DFT results

SiIn (Pm-3m) by DFT-LDA (remark: doubtful: it includes the strain energy of another functional's geometry) → energy relative to the I-4m2 structure 95.41 meV/atom
wurtzite Si0.5Ge0.5 (P6_3mc, #186) by DFT-LDA → energy relative to the I-4m2 structure -266.0 meV/atom
SnGe (F-43m) by DFT (PBE) (remark: doubtful: it includes the strain energy of another functional's geometry) → energy relative to the I-4m2 structure -137.8 meV/atom
PbSi (P6_3mc, #186) by PET-OMAD-S (machine-learned potential) → energy relative to the I-4m2 structure -48.48 meV/atom